Q: What does r2SCAN+rVV10 give for AlN with dual cation substitution by Ga (16.7%) and Y (16.7%) in the layered-hexagonal (h-BN-type) phase, layers held planar (fully relaxed Al32Ga8Y8N48 supercell, one special quasi-random structure) (remark: not checked against measurements)?
A: The lattice constant a is 3.408 Å and the lattice constant c is 4.427 Å.

Q: What does binary-encounter-Bethe (BEB) theory on G0W0 levels//ωB97X-D3(BJ) give for gaseous W(CO)4(PF3) (name: tetracarbonyl(trifluorophosphine)tungsten) (remark: not checked against measurements)?
A: The peak total electron-impact ionization cross section is 23.9 Å² and the electron energy at the peak of the ionization cross section is 90 eV.

Task: estimate the r2SCAN meta-GGA result for Li(i) in MoP in P-6m2.
Answer: Bader charge of Li 0.77 e, magnetic moment of Li 0 μB, relaxation volume 7.3 Å³, shortest Li-P distance 2.03 Å and shortest Li-Mo distance 2.48 Å

Task: estimate the ωB97X-D3(BJ) result for the product complex for the gas-phase ligand-exchange reaction RhCl(CO)2 + Ga(CH3)3 → Rh(CH3)(CO)2 + Ga(CH3)2Cl (spin singlet).
Answer: Rh-Cl distance (bond that the reaction breaks) 2.42 Å, Rh-Cl Mayer bond order (bond that the reaction breaks) 0.56, Ga-C distance (bond that the reaction breaks) 3.20 Å, Ga-C Mayer bond order (bond that the reaction breaks) 0.03, Rh-C distance (bond that the reaction forms) 2.07 Å and Rh-C Mayer bond order (bond that the reaction forms) 0.92

Q: What does harmonic transition-state theory on r2SCAN+rVV10//rev-vdW-DF2 give for the reaction Al(Me-amd)(C2H5)2* → Al(Me-amd)(C2H5)* + C2H5* on Al/Cu-terminated θ-CuAl2(101) (Me-amd: N,N'-dimethylacetamidinate) (remark: the same calculation in rev-vdW-DF2 missed its lab check on barriers)?
A: The log10 of the forward rate constant in s⁻¹ (200 °C) is 10.4, the log10 of the forward rate constant in s⁻¹ (300 °C) is 10.8, the log10 of the forward rate constant in s⁻¹ (400 °C) is 11.0, the log10 of the backward rate constant in s⁻¹ (300 °C, per site at unit coverages) is 5.7 and the log10 of the reaction probability per collision from the gas (300 °C) is 0.0.

Q: What does ωB97M-V//r2SCAN+rVV10 give for acetic acid adsorbed on bare β-Si3N4(10-10) (coverage 0.76 per nm², reacted: split into C2H3O2 (on Si) and H (on N), 1 O-H bond opened) (remark: not checked against measurements; other products may be lower)?
A: The reactive adsorption energy from the gas (negative if exothermic) is -5.78 eV.

Task: estimate the HISS result for Ni(Ga) in GaP (μ_tot(q = -1) = 2 μB, μ_tot(q = -2) = 1 μB) (remark: such barriers missed their lab check, and real ones can be far lower).
Answer: classical capture barrier from the configuration-coordinate curves (electron capture at charge -1) 0.63 eV and Marcus capture barrier (electron capture at charge -1) 0.41 eV

Q: What does TASK give for a near-interface H_i at the GaAs(001)/pseudomorphic In0.5Ga0.5P interface (interface 1, 4.2 Å into the GaAs, charge-dependent bonding: 1 As + 1 Ga (q = +1), 1 Ga (q = -1)) (remark: one site in one model; the same calculation in HSE06 missed its lab check)?
A: The transition level above valence band of GaAs (+1/-1) is 0.78 eV.

Q: What does transition-state theory on RPBE//r2SCAN+rVV10 give for the etch step (*O)2SiF2 + NF3(g) → (*O)SiF3 + *ONF2 (NF3 breaking the Si-O back bond) on non-crystalline SiO2 bearing 4.1 fluorine atoms per nm² (attack on the 1.61 Å bond of the Si with pre-reaction bonds to F (1.56, 1.58 Å) and O (1.60, 1.61 Å), in a cell of 1.45 nm²) (remark: r2SCAN+rVV10 missed its lab check on barriers; a lower path may exist; one patch of a glass that a learned potential made; one site of one small amorphous model; the surface is metastable, as it has a lower form)?
A: The log10 of the rate of crossing the barrier in s⁻¹ (from the gas at 1 Torr, per free site, 25 °C) is -34.8, the log10 of the rate of crossing the barrier in s⁻¹ (from the gas at 1 Torr, per free site, 250 °C) is -18.8 and the log10 of the rate of crossing the barrier in s⁻¹ (from the gas at 1 Torr, per free site, 600 °C) is -10.0.

Q: What does r2SCAN meta-GGA give for an O atom (bonded to 3 In and 1 Zn; 2.62 Å from the defect) at interstitial H (charge +1; as a hydroxyl; nearest metals Ga at 2.2 Å, Ga at 2.4 Å, Zn at 2.5 Å, In at 3.0 Å and In at 3.0 Å) in amorphous multicomponent oxide with In, Ga and Zn cations in a mole ratio of 3:2:1 (remark: not checked against measurements; a learned potential made the glass; without the cell's charged background, about 0.2 eV higher per unit of positive charge; with the core hole its sign may differ)?
A: The initial-state O 1s binding-energy shift (relative to its element's mean in the defect-free film) is 0.23 eV and the initial-state O 1s binding-energy shift (relative to the same atom without the defect) is -0.10 eV.

Task: estimate the r2SCAN ΔSCF result for an O atom (neighbours Zn at 1.95 Å (which has 4 O), Ga at 2.02 Å (4 O), In at 2.18 Å (5 O), Zn at 2.23 Å (4 O); 2.81 Å from the defect) at an O vacancy holding one H (charge +1; as H on metal; the missing O was bonded to 1 Ga and 3 Zn; nearest metals Zn at 2.0 Å, Zn at 2.2 Å, Ga at 2.3 Å, Zn at 2.7 Å and Zn at 3.3 Å) in amorphous multicomponent oxide with In, Ga and Zn cations in a mole ratio of 2:1:2 (remark: not checked against measurements; a learned potential made the glass; without the cell's charged background, about 0.2 eV higher per unit of positive charge).
Answer: core-level O 1s binding-energy shift (relative to its element's mean in the defect-free film) 0.74 eV

Task: estimate the HSE06 on r2SCAN+rVV10 geometries result for layered hexagonal (held flat) Zn0.67Mg0.33O with Ti on 4.17% of the cation sites and compensating vacancies on 4.17% of the cation sites (stress-free, one quasi-random Zn28Mg16Ti2O48 cell) (remark: not checked against measurements).
Answer: highest filled level relative to the wurtzite phase's (aligned at the anions) 0.08 eV and lowest empty level relative to the wurtzite phase's (aligned at the anions) 0.07 eV

Q: What does HSE06 hybrid DFT give for S on O's site next to a vacancy of O in monoclinic HfO2 in P21/c (on the O site with 3 Hf neighbours at a mean 2.08 Å and the O site with 3 Hf neighbours at a mean 2.08 Å, net spin 0 μB at charge 0 and 1 μB at charge -1, in a metastable form at charge 0) (remark: one charge is never the lowest (negative U); such energies were too low in their lab check)?
A: The vertical photoionization energy (electron release from charge -1) is 1.24 eV.

Task: estimate the harmonic transition-state theory on rev-vdW-DF2 result for the reaction CH3OH* → CH2OH* + H* on Si/Ti-terminated C54-TiSi2(131) (axes a < b < c) (remark: this method missed its lab check on barriers; the barrier may be too low, as DFT didn't follow the whole path).
Answer: log10 of the forward rate constant in s⁻¹ (200 °C) 2.1, log10 of the forward rate constant in s⁻¹ (300 °C) 3.8, log10 of the forward rate constant in s⁻¹ (400 °C) 5.0, log10 of the backward rate constant in s⁻¹ (300 °C, per site at unit coverages) 6.8 and log10 of the reaction probability per collision from the gas (300 °C) -1.2

Q: What does LAK on r2SCAN geometries give for GaSb (F-43m) with Al on 3.12% of the Ga sites (5.5×10²⁰ cm⁻³) (periodic array of neutral dopants, at the undoped r2SCAN+rVV10 lattice, no spin-orbit coupling) (remark: the same calculation in HSE06 missed its lab check)?
A: The theoretical change in the band gap on doping (between the host-like band edges) is 0.046 eV.

Q: What does r2SCAN+rVV10 give for the reaction O-H* + SnMe(NMe2)3 → O-SnMe(NMe2)2* + HNMe2 (first ligand exchange) on hydroxylated rutile SnO2 (110) surface with terminal and bridging OH densities of 4.7 and 4.7 nm⁻² respectively (slab model with a 1.29 nm² lateral cell) (remark: sensitive to the slab's thickness)?
A: The length of the new Sn-O bond in the product is 2.03 Å.

Task: estimate the TASK on r2SCAN+rVV10 geometries result for a wurtzite Al0.67Sc0.33N(0001) thin-film capacitor with its top and bottom Pt(111) electrodes shorted together (8 cation planes, ordered alloy with zigzag chains of the minority cation, fcc Pt strained to the film, abrupt single-domain model, first metal plane of the top electrode replaced by Ti, polarization pointing away from the top interface) (remark: not checked against measurements; an electrode reconstructed).
Answer: out-of-plane electric field in the film (negative if it opposes the polarization) 11.6 MV/cm

Q: What does HSE06 hybrid DFT give for Bi on Mg's site in Mg3CdTe4 in P-43m (an ordered alloy) (remark: spin-orbit coupling matters here, and is left out; the host's gap may be too narrow)?
A: The transition level above valence band (+1/0) is 1.88 eV, the transition level below conduction band (+1/0) is 0.87 eV, the transition level above valence band (0/-1) is 2.30 eV and the transition level below conduction band (0/-1) is 0.45 eV.

Task: estimate the r2SCAN meta-GGA result for the polar Pca2₁ phase of ZrO2 with 6.25 cat.% Al and 6.25 cat.% Ta (polar-phase (001) in-plane lattice, ε∥ = 0%, this phase in its lowest-energy epitaxial orientation, single quasirandom Zr28Al2Ta2O64 supercell) (remark: not checked against measurements).
Answer: energy relative to the polar Pca21 film 0.0 meV per formula unit

Q: What does DFT (PBEsol) give for ZnO in P63mc (WZ, uniaxial strain ⊥ (10-10), laterally clamped)?
A: The true tensile stress (at 16.4% tensile strain) is 24.7 GPa, the true tensile stress (at 18% tensile strain) is 24.0 GPa and the true tensile stress (at 21% tensile strain) is 10.4 GPa.

Task: estimate the r2SCAN meta-GGA result for an O atom (bonded to 1 In, 1 Ga and 1 Zn; 2.62 Å from the defect) at an O vacancy with one H 4.1 Å away (charge -1; as H on metal; the missing O was bonded to 2 Ga and 1 Zn; the metals nearest to the vacant site are In at 2.0 Å, In at 2.1 Å, In at 2.4 Å, Ga at 2.8 Å and Ga at 3.5 Å) in amorphous InGaZnO4 (a-InGaZnO4) (remark: such values missed their lab check; a learned potential made the glass; it may ionize in a larger cell; metals trap two of the electrons, and in HSE06 such forms are almost never as stable as charge +1).
Answer: quadrupole coupling C_Q of ¹⁷O 6.16 MHz and field-gradient asymmetry η 0.20

Q: What does HSE06 ΔSCF give for a Ge atom (bonded to 5 O at 1.78 to 1.88 Å; 1.9 Å from the defect's centre; 5.0 Å into the amorphous GeO2 from the interface) at an O dangling bond (backed by one Ge) (charge -1; 4.4 Å into the amorphous GeO2 from the interface) in a stack of GeO2 on (001) germanium (model 2) (remark: atoms' shifts narrowly missed their lab check; one small model of the interface; includes this model's interface dipole)?
A: The core-level Ge 2p binding-energy shift (relative to the mean line inside the Ge without the defect) is 1.08 eV.

Task: estimate the RPBE//rev-vdW-DF2 result for AlH(CH3)2* → AlH(CH3)* + CH3* on F-precovered, Al-terminated Al3Ti(110) (15.0 F/nm²) (slab area 1.4 × 10⁻¹⁴ cm² per cell) (remark: the layer has a lower arrangement that the search missed; the barrier may be too high, as the path starts above the reactants' lowest state; the saddle has no imaginary mode on a rigid slab; the surface itself rearranges; the layer rearranges into a higher form than its reference, and a lower one may exist; may include a further rebuilding of the surface; the saddle is mainly another motion than the bond's breaking).
Answer: energy of the transition state relative to the gas-phase reactant 1.43 eV

Q: What does r2SCAN meta-GGA give for a Ga atom (bonded to 4 O; to 5 O without the defect; 3.33 Å from the defect) at interstitial H (charge -1; as a hydroxyl; nearest metals Ga at 2.4 Å, Zn at 2.5 Å, Zn at 3.1 Å, Ga at 3.1 Å and Zn at 3.2 Å) in amorphous Ga-Zn oxide (Ga:Zn = 2:1) (remark: such values missed their lab check; a learned potential made the glass; it may ionize in a larger cell; metals trap two of the electrons; the sign means little, as η is near 1)?
A: The quadrupole coupling C_Q of ⁷¹Ga is 5.2 MHz and the field-gradient asymmetry η is 0.92.